Computed values

r2SCAN+rVV10+SOC run on monoclinic NbW2S3Te3 (space group Cm), As_S defect (site 2 of 3), substitution level 1/9 (remark: doubtful: it includes the strain energy of another functional's geometry) finished: substitutional energy = 1.80 eV
r2SCAN run on orthorhombic MnSbSe2Br (space group Pnma) (remark: not the ground state) finished: largest local spin magnetic moment μ_spin = 4.545 μ_B
TPSS run on monoclinic Zr2TaNb2Fe (space group C2/m) finished: density of states within about 0.4 eV of the Fermi energy = 0.900 states/eV per atom
PBEsol run on orthorhombic La2Ni3(110) surface (space group Cmce), film thickness 4.4 Å finished: density of states within about 0.2 eV of the Fermi energy = 0.987 states/eV per atom
WC run on monoclinic In5N2As3 (space group Cm), Si_N defect, substitution level 1/6 (remark: doubtful: it includes the strain energy of another functional's geometry) finished: substitutional energy = 0.93 eV
SevenNet-0 (machine-learned potential) run on orthorhombic CaPt2GaSi (space group Cmme), Fe_Pt defect (5-fold site), substitution level 1/12 finished: substitutional energy = 1.82 eV
r2SCAN+D3(BJ) run on Fr2TlTaO4 (space group Imm2), neutral Tl vacancy, 32-atom cell finished: total spin magnetic moment of the cell = 1 μ_B, largest local spin magnetic moment μ_spin = 0.170 μ_B
PBEsol run on tetragonal Cd2SnSiAs4 (space group I-42m), Ga_Cd defect, substitution level 1/8 finished: density of states within about 0.4 eV of the Fermi energy = 0.150 states/eV per atom